DFT results

At the HISS level, a Fe-for-Ga substitution (Fe_Ga) in Ti₂GaN MAX phase (1 of 8 replaced) shows a highest spin moment of any atom of 3.103 μ_B.
At the AM05 level, Re2 Zr1 (P6₃/mmc) shows an electronic density of states near the Fermi level (within about 0.4 eV) of 0.946 states/eV per atom.
According to r2SCAN+D3(BJ), Mo1 Nb1 Se6 W1 (Cm) has a unit-cell parameter a of 12.90 angstrom, a unit cell dimension b of 3.363 angstrom, a c of 10.06 angstrom, a density of 7.500 g/cm³, a mean nearest-neighbour distance of 2.534 angstrom and a ∠(a, c) of the conventional cell of 120.8 °.
According to r2SCAN, Cu1 In2 Mn1 (P4/mmm) has an electronic density of states near the Fermi level (within about 0.4 eV) of 0.409 states/eV per atom, a near-EF spin polarization of -21.80 %, a Voigt–Reuss–Hill shear modulus of 26.22 GPa, an E_Hill of 69.93 GPa, an elastic stiffness coefficient c11 of 117.7 GPa and an elastic stiffness coefficient c12 of 42.37 GPa.
At the PBEsol level, B1 Ge1 P1 Si1 (P4̄) shows an E_form of -0.09 eV atom⁻¹.
At the HSE06 level, the (100) ordered Ge₀.₂₅Si₀.₇₅ surface (Pmmn) (9.7 Å layer with hydrogen surface passivation) shows an EA of 3.31 eV.
At the rVV10 level, a Mg-for-Be substitution (Mg_Be) in Be1 Cs1 Cu1 S2 (Cmme) (1 of 8 replaced) (remark: doubtful: it includes the strain energy of another functional's geometry) shows a substitution energy E_sub of -0.75 eV.
At the vdW-DF2 level, K2NaCuF6 (Fm-3m) (remark: not the ground state) shows a ν_VRH of 0.263, a polycrystalline longitudinal sound velocity of 5.154 km s⁻¹, a polycrystalline shear wave velocity of 2.923 km s⁻¹ and a θD from elastic constants of 395.4 K.
According to PBEsol, a slab model of the (0001) surface of In1 Sn3 (around 11 Å in thickness) (remark: doubtful) has an electronic density of states near the Fermi level (within about 0.2 eV) of 0.505 states/eV per atom.
At the PBEsol level, the (100) surface of Zn2Cr3O8 (C2/m) (4.7 Å film) shows a work function of 5.00 eV.
At the HSE06 level, Al4 In1 Ni8 Sn1 Y2 (C2/m) shows an E_form of -0.45 eV atom⁻¹.
According to PET-MAD-S 1.6 (machine-learned potential), ZrTiTa12W2 (Fm-3) has a V/N of 18.2 Å³/atom.
At the r2SCAN+SOC level, a S-for-Te substitution (S_Te) in rock salt tin monotelluride (Fm3̄m) (1 of 16 replaced) (remark: doubtful: the cells may differ in a second way, such as a distortion that only some of them made, so their differences needn't come from the stated change) shows a substitution energy E_sub of -0.28 eV.
According to AM05, N3 Ti2 Zr1 (C2/m) (remark: doubtful: it includes the strain energy of another functional's geometry) has an E_form of -1.78 eV atom⁻¹.
According to HISS, a neutral Au vacancy (V_Au) (next to 5 Sb and 1 Sn) in Au3 Sb2 Sn1 (I4/mmm) (30 atoms/cell) has an electronic density of states near the Fermi level (within about 0.4 eV) of 0.326 states/eV per atom.
At the HSE06 level, Ag1 Ga1 S3 Zn1 (P1) shows a calculated E_gap of 1.96 eV.
At the PBEsol level, a Sn-for-Ti substitution (Sn_Ti) in Ti₂AlC MAX phase (1 of 16 replaced) shows a substitution energy E_sub of 3.44 eV.
At the M06-SX level, Pd4 Sb4 Ti3 (I4̄2m) shows a calculated E_gap of 0.97 eV.
At the EV93 level, a 2D sheet of Ge1 Rh1 Te3 shows an EA of 3.84 eV.
According to EAM (force field), the (001) Au2 Cu1 surface (I4/mmm) (22.9 Å slab) has a surface energy σ of 1.15 J m⁻².
At the r2SCAN level, a slab model of the (001) surface of Al8 Ir2 Rh1 (about 11 Å thick, orientation given in the ordered crystal's axes, with gallium in place of the outermost aluminum) shows an electronic density of states near the Fermi level (within about 0.2 eV) of 0.218 states/eV per atom.
At the r2SCAN level, Co1 In1 Rh1 Ti1 (I4̄m2) shows an electronic density of states near the Fermi level (within about 0.4 eV) of 0.368 states/eV per atom and a highest spin moment of any atom of 1.548 μ_B.
According to r2SCAN, a Zn-for-Cr substitution (Zn_Cr) in Ca1 Cr1 H6 Na1 (F4̄3m) (1 of 4 replaced) has a unit-cell parameter a of 7.196 angstrom, an average bond length at the dopant site (6 nearest neighbors) of 1.734 angstrom and a volumetric strain based on volume per atom of -1.517 %.
At the HSE06 level, Au3 Cu13 (Amm2) shows an electronic density of states near the Fermi level (within about 0.4 eV) of 0.226 states/eV per atom.